[HSE06-D3(BJ)//r²SCAN+rVV10] otherwise clean Ge(001)-2x1, the first atom's dimer partner being one C atom, reaction Cl* + H* → HCl(g) (recombinative desorption) at neighbouring atoms of two dimers in one row (Ge-Cl and Ge-H), 2.56 nm² slab cell (remark: r2SCAN+rVV10 missed its lab check on barriers): activation barrier = 1.66 eV, reverse barrier (from the adsorbed products) = 0.25 eV
[r²SCAN ΔSCF on r²SCAN+rVV10 geometries] SiO2 (amorphous, dried, strained and exposed Si, free OH: 1.4/nm²), Si atom (in H5Si2; bonded to 3 H and Si) of reacted Si2H6 (split into H5Si2 (on O) and H (on Si)), adsorbed at a surface density of 0.69 × 10¹⁴ per cm² (remark: its lab check passed, but had no case like this; one small patch, and a learned potential made the glass; the surface is metastable, as it has a lower form; other products may be lower): core-level Si 2p3/2 binding energy (from the vacuum level of the adsorbate-free surface, calibrated to one measured line) = 105.81 eV, core-level Si 2p3/2 binding-energy shift (relative to the substrate's own line) = -3.00 eV, initial-state part of the Si 2p3/2 shift (relative to the substrate's own line) = -2.51 eV, final-state (screening) part of the Si 2p3/2 shift (relative to the substrate's own line) = -0.49 eV
[DFT-LDA] wurtzite GaN with 8.33% Zn and 8.33% Ti on the cation sublattice, zero external stress, random alloy modelled by one Ga40Zn4Ti4N48 SQS (remark: not checked against measurements): electromechanical coupling kt² = 2.2 %
[RPBE//rev-vdW-DF2] Al(CH3)3I(ads) → Al(CH3)2I(ads) + CH3(ads) on Al-terminated theta-CuAl2(001) (remark: this method puts whole depositions too far uphill): reaction energy (each species adsorbed separately) = -0.43 eV
[PBE0-D3(BJ)//ωB97X-D3(BJ)] the gas-phase dissociation [GaF3]2 → GaF3 + GaF3 (remark: not checked against measurements): bond dissociation energy at 0 K = 1.68 eV
[HSE06 hybrid DFT] H_i point defect near the interface of a-SiO2 on a-InGaZnO4, host a-InGaZnO4, depth from interface 2: 1.9 Å, bonded neighbors: 1 O at q = +1, 1 Zn at q = -1, Fermi level: VBM of a-InGaZnO4, reservoir: H2 molecules (remark: one site in one model; not checked against measurements): formation energy (charge +1) = -3.08 eV, formation energy (charge -1) = 3.64 eV
[HSE06 hybrid DFT] interstitial H near the interface of monoclinic HfO2(001) on amorphous SiO2, 0.5 Å into the amorphous SiO2 from interface 2, bonded to 1 O at charge +1, bonded to 2 Hf at charge -1, Fermi level at the VBM of monoclinic HfO2, against H2 molecules (remark: one site in one model; the H stays a proton, with its electrons on the stack's own atoms; not checked against measurements): formation energy (charge 0) = 1.21 eV
[HSE06 ΔSCF on r²SCAN geometries] beta-Si3N4 (No. 176), O–C defect pair (O_i–C_N), charge +1, on the N site with 3 Si at 1.73 Å, atom: Si with 1 O at 1.62 Å and 3 N at 1.67 to 1.70 Å, 1.6 Å from the defect (remark: such values missed their lab check; the frozen core may make Si's shifts 10 to 20% too large): core-level Si 2p binding-energy shift (relative to the perfect crystal) = 0.92 eV
[RPBE//rev-vdW-DF2] CH3C(CH)O_ads → CH3CCH_ads + O_ads on silicon-terminated CoSi2(111) (remark: not checked against measurements): reaction energy (each species adsorbed separately) = 0.32 eV
[r²SCAN+rVV10] freestanding ZrO2 membrane with (-111) faces and 5 cation layers, derived from the monoclinic P21/c polymorph, 1 HF adsorbed on each surface per 44 Å² cell (remark: not checked against measurements): effective coordination number in cation layer 1 (counted from the surface, mean of both faces) = 6.2, effective coordination number in cation layer 2 (counted from the surface, mean of both faces) = 6.8, effective coordination number in cation layer 3 (counted from the surface, mean of both faces) = 6.7
[PBE0-D3(BJ)//ωB97X-D3(BJ)] MoH2Cl + Cl⁻ channel of DEA to gaseous MoH2Cl2 (remark: not checked against measurements): thermochemical threshold energy at 0 K = 0.44 eV
[ωB97X-D3(BJ)] gaseous TaCl5(PMe3), name: pentachloro(trimethylphosphine)tantalum: shortest Ta-Cl distance (center to ligand) = 2.291 Å, longest Ta-Cl distance (center to ligand) = 2.342 Å, Ta-P distance = 2.656 Å, smallest Cl-Ta-Cl angle = 88 degrees, largest Cl-Ta-Cl angle = 165 degrees, smallest Cl-Ta-P angle = 79 degrees
[optB88-vdW//rev-vdW-DF2] elementary step CH3CH2CO* + * → CH3CHCO* + H* on Co(0001) (remark: the same calculation in rev-vdW-DF2 missed its lab check): activation barrier from the adsorbed reactant = 0.67 eV
[scalar-relativistic PBE0] an isolated pair of neutral B and Cs atoms, lowest electronic state found, head-on collision, by centre-of-mass energy (remark: not checked against measurements): distance of closest approach (at 3000 eV) = 0.260 Å
[RPBE] (101) twin boundary of NiSi in its MnP-type structure (remark: not checked against measurements; a lower structure may exist): grain boundary energy = 0.516 J/m²
[harmonic transition-state theory on rev-vdW-DF2] Al(CH3CH(CH2)CH3)(CH3)* → Al(CH3CH(CH2)CH3)* + CH3* on the Al-terminated Al3Ta(110) surface (remark: this method missed its lab check on barriers; no saddle, as the path falls straight to the products): log10 of the forward rate constant in s⁻¹ (200 °C) = 11.0, log10 of the forward rate constant in s⁻¹ (300 °C) = 11.3, log10 of the forward rate constant in s⁻¹ (400 °C) = 11.5, log10 of the backward rate constant in s⁻¹ (300 °C, per site at unit coverages) = 12.4
[harmonic transition-state theory on RPBE//rev-vdW-DF2] the reaction AlH(CH3)2* + RuCl4* → AlH(CH3)2Cl* + RuCl3* on Al-terminated RuAl(100) (remark: a bond is so stretched that an adsorbate may be little more than its pieces): log10 of the backward rate constant in s⁻¹ (300 °C, per site at unit coverages) = 2.8
[r2SCAN meta-GGA] C-substituted GaAs (F-43m, As-site dopant fraction 6.25%, dopant concentration 1.4×10²¹ cm⁻³), neutral dopants in a periodic supercell, lattice constants fixed at the undoped r2SCAN values, -43m site symmetry (remark: not checked against measurements): mean nearest-neighbor distance of C = 2.056 Å, displacement of C from the lattice site = 0.00 Å, mean nearest-neighbor distance of the replaced atom in the undoped host = 2.454 Å
[HSE06 hybrid DFT] oxygen interstitial (O_i) in amorphous Ga2O3, at a site where it relaxes in charge state 0 to a peroxide ion, with O–Ga bonds of 1.97 and 1.98 Å on one O and 1.94 and 1.95 Å on the other (remark: a learned potential made the glass; not checked against measurements, and a related check on crystals missed; one site in one model): transition level above valence band (0/-2) = 2.00 eV
[ωB97M-V/SMD//B3LYP-D4] wet-chemical Si-H bond oxidation by aqueous H2O2 in a Si(GeH3)(OH)2-H cluster representing SiGe, with 3 extra water molecules treated explicitly, 1 mol L⁻¹ etchant, oxidation via a multistep mechanism (remark: this method missed its lab check; the change with temperature is unreliable): Gibbs energy barrier at 80 °C (largest rise from the reactants or any minimum reached first) = 136.0 kJ/mol, log10 of the Eyring rate per bond in s⁻¹ (80 °C, 1 mol/L of etchant) = -7.3
[r2SCAN meta-GGA] a-InGaZnO (In:Ga:Zn = 1:4:1), O atom (bonded to 2 In and 1 Ga; 3.02 Å from the defect) at interstitial H (charge -1; as H on metal; nearest metals In at 1.9 Å, In at 2.0 Å, Zn at 2.8 Å, In at 2.9 Å and Ga at 3.2 Å) (remark: such values missed their lab check; a learned potential made the glass; usually not the lowest form at this charge; the sign means little, as η is near 1): quadrupole coupling C_Q of ¹⁷O = 5.26 MHz, field-gradient asymmetry η = 0.98
[r²SCAN ΔSCF on r²SCAN+rVV10 geometries] Mo(110)-(2×1) with 0.5 ML of O in threefold hollow sites, C atom (in C3H7Cl2Si; bonded to 2 H and 2 C) of reacted Si(nPr)Cl3 (split into C3H7Cl2Si (on O) and Cl (on Mo)), adsorbed at a surface density of 0.89 × 10¹⁴ per cm² (remark: not checked against measurements; other products may be lower): core-level C 1s binding-energy shift (relative to C bonded to 2 H and 2 C in gaseous Si(nPr)Cl3, after adding the adsorbate-free surface's work function) = -1.29 eV, initial-state part of the C 1s shift (relative to C bonded to 2 H and 2 C in gaseous Si(nPr)Cl3, after adding the adsorbate-free surface's work function) = 0.63 eV, final-state (screening) part of the C 1s shift (relative to C bonded to 2 H and 2 C in gaseous Si(nPr)Cl3, after adding the adsorbate-free surface's work function) = -1.92 eV
[r²SCAN on r²SCAN+rVV10 geometries] amorphous InGaZnO4 with 6.9 OH per nm², reacted H2S (split into SH (on Zn) and H (on O)), coverage 0.86 per nm² (remark: one small patch, and a learned potential made the glass; the surface is metastable, as it has a lower form; other products may be lower): shift of the vacuum level by the adsorbate (relative to the adsorbate-free surface) = 0.43 eV
[DFT (PBEsol)] Σ25 (534)/[11-2] symmetric tilt boundary in a bcc Fe bicrystal (remark: the same calculation in r2SCAN missed its lab check; the boundary has opposed moments): grain boundary energy = 1.638 J/m²